Computed values

With rev-vdW-DF2, we obtain for monoclinic S7SeV2W2 (Pm, #6) (on the lattice of W2Mo2S7Se) a calculated energy gap of 0.00 eV.

With PET-OMAD-S (machine-learned potential), we obtain for wurtzite LiF (P63mc) (+1% biaxial strain in the (0001) plane) an elastic strain energy of 0.452 meV per atom and an average in-plane stress (σxx + σyy)/2 (tensile > 0) of 0.685 GPa.